DFT results

amorphous ZrF4, reaction Zr* + 4 F* + 4 SiH4(g) → Zr vacancy + ZrH4(g) + 4 SiH3F(g) at a top Zr atom (originally bonded to 6 F), 1.39 nm^2 surface supercell | ωB97M-V//r2SCAN+rVV10 (remark: r2SCAN+rVV10 missed its lab check on which materials etch; one site of one small amorphous model) | ΔE_rxn per atom removed (overall reaction) 7.74 eV
amorphous In-Ga-Zn oxide (In:Ga:Zn = 1:3:6), In atom (bonded to 5 O at 2.06 to 2.18 Å), defect-free, quenched sample 8 | r2SCAN with semicore states (remark: such values missed their lab check, which had only other elements; a learned potential made the glass) | ¹¹⁵In C_Q 340 MHz
pristine platinum (111) substrate, surface Pt atom (bonded to 9 Pt, and to Cl of the adsorbate; 0.1 Å above the adsorbate-free surface's top heavy atom) beside intact adsorbed MoO2Cl2, coverage 0.94 × 10¹⁴ cm⁻² | r2SCAN+rVV10 (remark: partly dissociated, with a bond stretched by over 18%) | minimum Pt–Pt bond length 2.76 Å | length of the longest platinum–platinum bond 2.85 Å | interatomic distance of the Pt-Cl bond (substrate to adsorbate) 2.34 Å
reaction Ru(Me-amd)* → Ru* + Me-amd* on Al/Ru-terminated RuAl(110), Me-amd: N,N'-dimethylacetamidinate | optB88-vdW//rev-vdW-DF2 (remark: this method puts whole depositions too far uphill) | reaction energy with each species adsorbed separately 0.16 eV
otherwise H-terminated Si(110), band of the Si-H stretch of SiH3 bonded to Si (the lower in wavenumber of 2 such; 2 modes per cell) at the reacting site after the step SiH3CH3(g) → SiH3* + CH3* (at two bonded surface atoms (bare Si and bare Si)), supercell cross-section 1.3 nm² | r2SCAN+rVV10 (remark: not checked against measurements; the product may have lower forms) | IR band intensity per simulation cell (electric field along the surface normal) 28 km/mol
amorphous ternary oxide containing indium and gallium in a mole ratio of 1 to 1, O atom (bonded to 1 In and 2 Ga; 2.79 Å from the defect) at an O vacancy holding one H (charge -1; as H on metal; the missing O was bonded to 3 In and 1 Ga; nearest metals Ga at 1.5 Å, In at 2.4 Å, In at 2.4 Å, In at 2.5 Å and Ga at 3.6 Å) | r2SCAN (remark: not checked against measurements; a learned potential made the glass; it may ionize in a larger cell; metals trap two of the electrons, and in HSE06 such forms are almost never as stable as charge +1; without the cell's charged background, about 0.2 eV higher per unit of positive charge; with the core hole its sign may differ) | O 1s XPS binding energy shift (initial-state approximation) referenced to the mean of all O sites in the defect-free film 0.38 eV | initial-state ΔBE(O 1s) vs. the same atom without the defect -0.28 eV
Al(100) surface carrying 9.4 adsorbed nitrogen atoms per nm², with no termination before adsorption, reaction 1/2 N2(g) → N(surface), 1.27 nm^2 surface supercell | rev-vdW-DF2//r2SCAN+rVV10 (remark: r2SCAN+rVV10 missed its lab check; a rebuilt layer, which a real surface needn't reach) | coverage-averaged reaction energy, 0 → this coverage -2.01 eV | incremental reaction energy, averaged from 6.3 per nm² up to this coverage -2.25 eV
a-In–Ga–Zn–O with cation ratio In:Ga:Zn = 3:1:1, In atom (with a share of the trapped electrons; neighbours O at 2.03, 2.10, 2.26 and 2.52 Å; nearest metal In at 2.85 Å; 1.89 Å from the defect) at an O vacancy (charge 0; the missing O was bonded to 4 In; nearest metals In at 1.8 Å, In at 1.9 Å, In at 2.3 Å, In at 2.8 Å and Zn at 3.8 Å) | r2SCAN (remark: not checked against measurements; a learned potential made the glass; the structure isn't a minimum in HSE06; includes a lasting rearrangement of the glass; with the core hole its sign may differ) | In 1s XPS binding energy shift (initial-state approximation) referenced to the mean of all In sites in the defect-free film 0.32 eV | initial-state ΔBE(In 1s) vs. the same atom without the defect 0.07 eV
single As atom adsorbed on a suspended 2H-WSe2 monolayer | rev-vdW-DF2 (remark: the same atoms are lower as another defect; such values missed their lab check) | (0/+) charge transition level above the VBM 0.12 eV | (0/+) charge transition level below the CBM 1.47 eV | Fermi-level position of the +1/0 charge-state transition, with the vacuum level as zero -5.19 eV | (-/0) charge transition level above the VBM 1.23 eV | (-/0) charge transition level below the CBM 0.37 eV | Fermi-level position of the 0/-1 charge-state transition, with the vacuum level as zero -4.08 eV
Ir(111)-(2×2) with 0.25 ML of O in fcc sites, C atom (bonded to 2 H, N and C; one of 2 alike) of intact adsorbed HNEt2, coverage 0.98 × 10¹⁴ cm⁻² | RPBE ΔSCF on r2SCAN+rVV10 geometries (remark: not checked against measurements) | core-level C 1s binding-energy shift (relative to C bonded to 2 H, N and C in gaseous HNEt2, after adding the adsorbate-free surface's work function) -0.60 eV
ZrSSe/SnSe2 heterobilayer (ZrSSe on top, Se-Zr-S from the bottom) with the top layer slid 5/12 of the long cell diagonal from AbC CaB stacking, AbC AbC at 1/3, sites lettered bottom first, anions capitalized, common strained lattice | r2SCAN+rVV10 (remark: not checked against measurements) | total energy referenced to the AbC AbC stacking order 10.78 meV per unit cell | spacing of the atomic planes bounding the van der Waals gap 3.178 Å | dipole potential step (upper vacuum relative to lower vacuum) 62.2 mV
hydroxylated α-Al2O3(0001), with 15.3 bridging OH per nm², C atom (in a molecule with no bond to the surface; bonded to 2 O and C) of intact adsorbed EtCOOH, coverage 0.73 per nm² | PBEsol ΔSCF on r2SCAN+rVV10 geometries (remark: less sure, as electrons probably drifted into a level that the hole pulls down) | E_B(C 1s) (adsorbate-free surface E_vac = 0, calibrated to one experimental line) 293.31 eV
Rh(Me-amd)(CO)2 adsorbed on Rh(111) precovered with 10.2 Si per nm², 1.57 nm² cell, Me-amd: N,N'-dimethylacetamidinate | rev-vdW-DF2 (remark: the surface itself rearranges) | closest Rh(ads)–Si(surf) contact 2.41 Å | closest N(ads)–Si(surf) contact 1.78 Å | longest intra-adsorbate C-N bond length 1.48 Å | C–C bond length in the adsorbate 1.51 Å | adsorbate Rh–N bond length 2.29 Å | longest intra-adsorbate Rh-C bond length 1.96 Å
HfO2, recoiling Hf atom, monoclinic baddeleyite structure, axes a < b < c, β = 99°, bonded to 7 O, 192-atom cell at 0 K, kicked about 3° off [001], 31° from pointing at a bonded neighbour, on a line that passes 1.1 Å from the O atom 1.8 Å ahead, one trajectory after a recoil of 39.1 eV | r2SCAN molecular dynamics | potential energy relative to the perfect crystal at 93.3 fs 25.90 eV | potential energy relative to the perfect crystal at 139.5 fs 27.65 eV | potential energy relative to the perfect crystal at 205.9 fs 24.38 eV | potential energy relative to the perfect crystal at 308.85 fs 20.56 eV | potential energy relative to the perfect crystal at 462.59 fs 18.82 eV | potential energy relative to the perfect crystal at 695.09 fs 15.63 eV
HfSiO4 (I41/amd), F on O's site next to P on Si's site, charge +1, spin 1/2, about Cs symmetry, nucleus: Hf with 7 O at 2.09 to 2.26 Å and 1 F at 2.22 Å, 3.52 Å from the atom with the most spin | PBEsol on HSE06 geometries (remark: this charge is never the stable one) | spin-up minus spin-down electron count in the atom's Voronoi cell 0.014 electrons
monolayer WS2 capped with amorphous HfO2, O dangling bond (backed by three Hf) (charge +1; 1.5 Å into the amorphous HfO2 from the interface; nearest its centre are O at 0.0 Å, O at 1.5 Å and Hf at 2.2 Å) in a stack | PBEsol on HSE06+D3(BJ) geometries (remark: atoms' shifts narrowly missed their lab check; one small model of the interface; the defect has rebonded away from its first site) | defect-induced O 1s core-level binding energy shift (initial-state approximation, single atom at 2.9 Å from the defect centre, higher-valued of 2 groups there) 0.45 eV | initial-state contribution to the defect-induced Hf 4f binding-energy shift of an atom 3.0 Å from the defect's center 0.37 eV | initial-state contribution to the defect-induced S 2p binding-energy shift of an atom 3.1 Å from the defect's center -0.04 eV | initial-state contribution to the defect-induced O 1s binding-energy shift of an atom 3.1 Å from the defect's center 0.59 eV | initial-state contribution to the defect-induced O 1s binding-energy shift of an atom 3.2 Å from the defect's center 0.35 eV | initial-state contribution to the defect-induced Hf 4f binding-energy shift of an atom 3.4 Å from the defect's center 0.52 eV
TS3 for Al–P cleavage by HCl in the AlP cluster model AlCl2(H2O)-PH2 in aqueous solution, 3 further explicit waters, etchant at 1 mol/L, its parts already together, a path on which the metal first binds the new group; at this point: Al-P breaks | ωB97M-V/SMD//B3LYP-D4 | Al-P WBO (bond to leaving group) 0.20 | IAO atomic charge at the Al centre 1.03 e | IAO partial charge of the leaving phosphorus atom 0.12 e
one adsorbed Ta atom on the bare (100) surface of MgO | r2SCAN+rVV10 (remark: functionals disagree on its spin) | nearest-neighbour distance to O at the saddle point for the most facile hop 2.38 Å | adatom z coordinate at the saddle point of the easiest hop, with the clean surface's topmost atom at z = 0 2.06 Å | Bader charge at the transition state for the most favourable hop -0.05 e | adatom spin moment magnitude (Hirshfeld) at the lowest-barrier hopping saddle point 2.65 μ_B
a bilayer of HfSSe (S-Hf-Se from the bottom) on SnS2 sliding from AbC AcB to AbC BaC stacking, sites lettered from the bottom, anions in capitals, strained to a common lattice | LDA (remark: not checked against measurements) | unit cell length a 3.619 Å | change in the potential step ΔV = V(vacuum above) − V(vacuum below) -63.1 mV | switchable 2D polarization (half the absolute change in out-of-plane dipole moment per unit area) 0.279 pC/m | sliding energy barrier from AbC BaC stacking 25.76 meV per unit cell | sliding barrier per area out of AbC BaC stacking 2.272 meV/Å² | sliding energy barrier from AbC AcB stacking 5.83 meV per unit cell
amorphous Ga-Zn oxide (Ga:Zn = 1:5), Zn atom (bonded to 4 O at 1.95 to 2.03 Å), defect-free, quenched sample 7 | r2SCAN with semicore states (remark: such values missed their lab check; a learned potential made the glass) | ⁶⁷Zn NMR quadrupolar coupling parameter C_Q 11.6 MHz
N5Ta4 (I4/m), Fe dissolved, chemical-potential range limited by precipitation of the pure elements or by vacancies forming spontaneously, without other compounds as competing phases | optB86b-vdW on r2SCAN geometries (remark: not checked against measurements; this route is in doubt) | Q_int (equilibrium, Ta-rich, from the most stable site) 5.39 eV | Q_int (equilibrium, N-rich, from the most stable site) 6.17 eV
Si3N4(0001) (β phase, OH: 6.0 nm⁻², NH: 6.0 nm⁻²), Cl atom (bonded to Al; accepting an H bond from O; one of 3 alike) of intact adsorbed AlCl3, coverage 0.67 × 10¹⁴ cm⁻² | HSE06 ΔSCF on r2SCAN+rVV10 geometries (remark: not checked against measurements; the surface is metastable, as it has a lower form; a bond of the surface opens) | Cl 2p3/2 binding energy shift relative to Cl bonded to Al in gas-phase AlCl3 -1.78 eV
SiIOH* dissociation to SiOH* and I* on Mo/Si-terminated t-MoSi2(110) | RPBE//rev-vdW-DF2 (remark: the saddle has no imaginary mode on a rigid slab) | transition-state energy relative to the adsorbed reactant 0.00 eV
amorphous Ga2O3, Ga atom (neighbours O at 1.95, 2.01, 2.01, 2.02 and 2.34 Å; H at 1.54 Å; nearest metal Ga at 2.94 Å; 1.54 Å from the defect) at an O vacancy holding one H (charge -1; as H on metal; the missing O was bonded to 3 Ga; nearest metals Ga at 1.7 Å, Ga at 1.7 Å, Ga at 2.0 Å, Ga at 3.3 Å and Ga at 3.3 Å) | LAK on r2SCAN geometries (remark: such values missed their lab check; a learned potential made the glass; metals trap two of the electrons) | gallium-71 quadrupolar coupling C_Q -29.8 MHz | EFG asymmetry parameter η 0.45
aqueous cleavage of the Si-Si bond of Si(OH)F-Si on an edge of a ten-atom cage cut from silicon and capped with H, as on a (100) face (a cluster model of silicon) by acid hydrolysis with H3O⁺, 3 added explicit waters, c(etchant) = 1 mol/L, along the associative path | ωB97M-V/C-PCM//B3LYP-D4 (remark: this method missed its lab check; the change with temperature is unreliable; probably too high, as the hydronium must stay beside the bond) | lg(k/s⁻¹) per bond from Eyring theory at 80 °C and c(etchant) = 1 mol/L -10.1 | lg(k/s⁻¹) per bond from Eyring theory at 160 °C and c(etchant) = 1 mol/L -7.9
amorphous InGaZnO4 with 6.9 OH/nm², band of the Hf-O stretch of OH bonded to Ga and Hf (one mode per cell) at the reacting site after the step O-HfCl3* + H2O → O-HfCl2(OH)* + HCl (earlier: HfCl4 binds at O-H and loses Cl as HCl), supercell cross-section 1.2 nm² | r2SCAN+rVV10 (remark: such values missed their lab check in r2SCAN+rVV10; one small patch, and a learned potential made the glass; other bonds also changed, which the equation doesn't show; the product may have lower forms) | harmonic vibrational wavenumber ν̃ 524 1/cm | ν̃_harm with H replaced by ²H 501 1/cm
gas-phase ligand-exchange reaction W(CH3)6 + BH3 → WH(CH3)5 + BH2CH3 | ωB97M-V//ωB97X-D3(BJ) (ωB97X-V for some structures) | Eckart κ(T) for the highest transition state at T = 100 °C 1 | Eckart κ(T) for the highest transition state at T = 200 °C 1 | Eckart κ(T) for the highest transition state at T = 300 °C 1 | Eckart κ(T) for the highest transition state at T = 400 °C 1
BN (F-43m), beryllium–beryllium complex (Be_B–Be_B), charge -1, spin 1/2, about C2v symmetry, nucleus: N with 4 B at 1.55 to 1.57 Å, 2.47 Å from the atom with the most spin, mean of 4 alike | DD-PBE0 on HSE06 geometries | ¹⁴N isotropic hyperfine coupling constant 2.02 MHz | ¹⁴N anisotropic hyperfine constant b (A∥ = a + 2b) 1.94 MHz | e²Qq/h (¹⁴N) 0.26 MHz | spin-up minus spin-down electron count in the atom's Voronoi cell 0.029 electrons
NNb (P-6m2), fluorine at an interstitial site (F_i), p(HF) = p(H2) = 1 bar, assuming no compound formation | r2SCAN (remark: not checked against measurements) | log10 of the fluorine solubility (atoms per host atom) at 100 °C -48.9 | log10 of the fluorine solubility (atoms per host atom) at 400 °C -29.5 | log10 of the fluorine solubility (atoms per host atom) at 800 °C -20.5
one adsorbed Cr atom on the bare (100) surface of TaC | r2SCAN+rVV10 (remark: this method missed its lab check on barriers) | surface migration energy by the hopping mechanism, easiest direction 0.299 eV
atomic P on the Pd(111) surface, 1.7 P atoms/nm², most stable site | rev-vdW-DF2 (remark: this method missed its lab check on pure metals) | E_ads(P) vs. PH3(g) − 3/2 H2(g) (exothermic if < 0) -2.03 eV
MoCl5 on θ-TaN(0001) carrying a complete NH overlayer in the lattice sites of the next N layer, molecularly adsorbed at 1.12 per nm² | r2SCAN+rVV10 (remark: the program warned about an electronic state; an idealized termination) | minimum H-bond length, surface N-H···Cl (H···acceptor distance) 2.44 Å | largest change in Mo–Cl bond distance upon adsorption 0.093 Å